Simulation summary

[PBEsol] Y4Zn3Sn (R-3m), Zr substituting for Y (next to 1 Sn, 6 Y and 7 Zn), 1 in 16: substitutional energy = 0.47 eV
[optB86b-vdW] Pt2Al (Pnma, no. 62), tin substituting for aluminum (Sn_Al), 1 in 8 (remark: doubtful: it includes the strain energy of another functional's geometry): substitutional energy = 1.62 eV
[PBEsol] AlN (Fm-3m), Sb substituting for Al, 1 in 27: substitutional energy = 8.67 eV
[HSE06] In5Ga2P4As3 (Cm, no. 8), silicon substituting for phosphorus (Si_P) (site 3 of 4), 1 in 12: substitutional energy = 2.06 eV
[PBEsol] alpha-cristobalite BeF2 (P4_12_12, no. 92), oxygen substituting for fluorine (O_F), 1 in 16: substitutional energy = 3.96 eV
[r2SCAN] FeCo5 (P-62m, no. 189), copper substituting for iron (Cu_Fe), 1 in 6 (remark: doubtful): substitutional energy = -0.07 eV
[r2SCAN] HfTa2MoC3 (R3m, no. 160), niobium substituting for tantalum (Nb_Ta) (site 1 of 2), 1 in 8: substitutional energy = 0.17 eV
[HSE06] InSbO3 (R3m, no. 160), lead substituting for antimony (Pb_Sb), 1 in 7: substitutional energy = 2.41 eV
[r2SCAN] ScRhGa5 (P4/mmm, no. 123), palladium substituting for rhodium (Pd_Rh), 1 in 4: substitutional energy = 0.57 eV
[LDA] Ba2CdS3 (Pnma, no. 62), strontium substituting for barium (Sr_Ba) (10-fold site), 1 in 16 (remark: doubtful: it includes the strain energy of another functional's geometry): substitutional energy = 0.20 eV
[PBEsol] La2InBi5 (Cmmm, no. 65), mercury substituting for indium (Hg_In), 1 in 4: substitutional energy = -0.01 eV
[r²SCAN+SOC] SnMoSe4, bromine substituting for selenium (Br_Se) (next to 2 Mo and 1 Sn) in a sheet, 1 in 24 (remark: doubtful: it includes the strain energy of another functional's geometry): substitutional energy = -0.64 eV